Calculated properties

W2OsGa (P4/nmm)
functional: r2SCAN
magnetic moment: 0.00 Bohr magnetons per atom

CaTh4N4 (I4/m)
functional: r2SCAN
magnetic moment: 0.00 Bohr magnetons per atom

Na₄SnSe₄ (P-42₁c)
functional: r²SCAN+rVV10
magnetic moment: 0.00 Bohr magnetons per atom

LuCoSi (P4/nmm)
functional: r2SCAN
magnetic moment: 0.00 Bohr magnetons per atom

diindium trisulfide (In₂S₃) (Ia-3)
functional: r²SCAN+rVV10
magnetic moment: 0.00 Bohr magnetons per atom

Mg₄Al₆O₁₂Te (I-43m)
functional: HSEsol
magnetic moment: 0.00 Bohr magnetons per atom

BPH (Cm)
functional: HSEsol
magnetic moment: 0.00 Bohr magnetons per atom

Zn₃Sn(CN₂)₄ (C2)
functional: r2SCAN
magnetic moment: 0.00 Bohr magnetons per atom